First-principles data

at 0 K, r2SCAN predicts that LaTiNbO6 in Pna21, orthorhombic has a largest clamped electro-optic coefficient of 65.77 pm/V, a n³r^S in the optimum orientation of 924.4 pm/V and a largest clamped electro-optic figure of merit n³r/ε with ε along the field of 9.15 pm/V.